Computed values

- Al$_2$In$_3$As$_5$ in #44: GGA-PBEsol theoretical band gap E$_g$ 0.4 eV
- SrAgSi3 in I4mm: WC theoretical band gap E$_g$ 0.0 eV
- GaAgRbF$_5$ in #47: r²SCAN theoretical band gap E$_g$ 3.6 eV
- PbSrF$_6$ in #225: WC theoretical band gap E$_g$ 3.9 eV
- AuCuF6 in R-3, +1.5% shear strain between [0001] and [11-20]: HISS theoretical band gap E$_g$ 0.8 eV
- TlAgGeCl$_6$ in #149: AM05 theoretical band gap E$_g$ 1.3 eV
- YRu2GeP in I4mm: HSE12s theoretical band gap E$_g$ 0.0 eV
- Sc$_4$TeSe$_5$ in #5: GW (G0W0@r2SCAN) theoretical band gap E$_g$ 2.1 eV